We ran MACE-MPA-0 (machine-learned potential) on ZnPdRhMg (F-43m) (remark: without LO-TO splitting) and found that its highest Γ-point phonon frequency is 278 cm-1.

When CuRu2W (Pmmm) is calculated with HSE, the V/N is 13.6 A^3/atom.

We ran PET-OMAD-S (machine-learned potential) on YScCS (P-6m2) (remark: without LO-TO splitting) and found that its highest Γ-point phonon frequency is 552 cm-1.

When Pt3PdMg4Ca2 (Amm2) is calculated with r²SCAN, the calculated density is 7.027 g/cm^3, the mean nearest-neighbor separation is 2.745 Å, the unit cell dimension a is 5.887 Å, the b-axis length is 5.889 Å, the unit-cell edge length c is 11.85 Å and the average nearest-neighbor distance around Pt (CN = 5) is 2.648 Å.